Simulation summary

According to DFT-PBEsol, ScAl2GaO6 in #146 has a shear modulus (Hill average) of 103.9 GPa, a Young's modulus (Hill average) of 268.2 GPa, an elastic constant C11 of 384.8 GPa, an elastic constant C12 of 168.2 GPa and an elastic constant C13 of 121.3 GPa. According to PET-OMat-S (machine-learned potential), a 2D sheet of indium(II) sulfide has a mean in-plane Young's modulus of the sheet of 25.00 N/m. According to rev-vdW-DF2, SnPtSe4 in #10 (remark: doubtful) has a density of states within about 0.2 eV of the Fermi level of 0.067 states/eV per atom. At the DFT-PBEsol level, a sheet of MoReS4 (-1.5% biaxial strain in its plane) shows a density of states within about 0.2 eV of the Fermi level of 0.461 states/eV per atom, an energy relative to the unstrained cell of 5.212 meV/atom and a mean in-plane stress, positive in tension of -1.992 N/m. At the RPBE level, PbGe in F-43m shows a density of states within about 0.2 eV of the Fermi level of 0.213 states/eV per atom and a mean Fermi velocity of 7.530 10⁵ m/s. According to PET-OMat-S (machine-learned potential), Sr2AuCrO4 in P4/mmm (remark: not the ground state) has a shear modulus (Hill average) of 46.16 GPa, a Young's modulus (Hill average) of 119.7 GPa, an elastic constant C11 of 246.1 GPa, an elastic constant C12 of 109.7 GPa, an elastic constant C13 of 30.06 GPa and an elastic constant C33 of 129.5 GPa. According to DFT-PBE, LiHgB2 in #187 (at 6 GPa) has a density of states within about 0.2 eV of the Fermi level of 0.302 states/eV per atom and a mean Fermi velocity of 6.090 10⁵ m/s. According to DFT (LDA), ZrSi2N4 in #6 (-3.6% uniaxial strain along [010]) (remark: doubtful: the k-points may have missed a band edge, or a crossing of bands) has an electron effective mass of 1.06 m_e.